| formula | symmetry | case | method | result |
|---|---|---|---|---|
| KIrS<sub>2</sub> | P-3m1, no. 164 | - | optB88-vdW | incompressibility 78 GPa |
| ordered Sr<sub>0.5</sub>Ba<sub>0.5</sub>O<sub>2</sub> | C2/m, no. 12 | - | r2SCAN | low-frequency dielectric constant 13.4 |
| Fe3Co4Ge2 | P-3m1 | - | HSE06 | net spin moment 1.78 μB/atom |
| ordered Cd<sub>0.75</sub>Hg<sub>0.25</sub>SbAs | R3m, no. 160 | +3% equibiaxial strain in (0001) | r2SCAN | lattice strain perpendicular to the (0001) planes -1.755 % |